Simulation summary

crystal  space group  system  method  result
Ni2AuGa  P4/mmm  biaxially strained by +2.4% in the (001) plane, cell otherwise fixed  r2SCAN+rVV10  near-Fermi-level density of states (DOS, window half-width ≈ 0.2 eV) 0.446 states/eV per atom; average vF 2.304 10⁵ m/s; E_strain 16.69 meV/atom; avg. in-plane stress (+ = tension) 8.512 GPa
TiWNi2Zn2  P-3m1  -  DFT (r2SCAN)  300 K lattice-scattering resistivity in the basal plane 35.43 μΩ cm; ρc (phonon-limited, 300 K) 22.03 μΩ cm; total EPC strength λ 0.311; electron MFP at room temperature 6.276 nm
Cu2ZnIn2Se3S2  Cm  -  DFT (PBEsol)  formation enthalpy -0.5 eV/atom
La4Pt2Cu5Ag  Fmm2  -  hybrid DFT (HSE06)  formation enthalpy -0.5 eV/atom